Calculated properties

Ta2O5 (Cm) was studied in r²SCAN, where its shortest distance from Ta to another atom equals 1.861 Å.